Computed values

Sn5Te6 [R-3m]
functional: r²SCAN+rVV10
reflectance trough wavelength: 440 nm
reflectivity at the dip: 59 %

ThCoSiC [P4/nmm]
functional: DFT (r2SCAN)
Th 6d partial density of states at the Fermi level per eV per Th atom: 0.40
Th 5f partial density of states at the Fermi level per eV per Th atom: 0.21
Co 3d partial density of states at the Fermi level per eV per Co atom: 0.51
Si 3p partial density of states at the Fermi level per eV per Si atom: 0.15
C 2p partial density of states at the Fermi level per eV per C atom: 0.22